A Ga atom (bonded to 5 O at 1.89 to 2.04 Å) in amorphous InGaZnO4 (defect-free, quenched sample 6) was studied in r2SCAN with semicore states (remark: such values missed their lab check; a learned potential made the glass), where its C_Q(⁷¹Ga) equals 12.4 MHz.